Simulation summary

Within MACE-MPA-0 (machine-learned potential), monoclinic Al2GeMgO6 in C2/c, #15 is found to have a lowest optical phonon frequency at Γ (imaginary shown as negative) of 69.22 cm^-1.

a (10-10)-oriented hexagonal AlCu11 surface in P-62m, #189 (3.8 Å film) was studied in SevenNet-0 (machine-learned potential), where its γ_surf equals 1.56 J/m^2.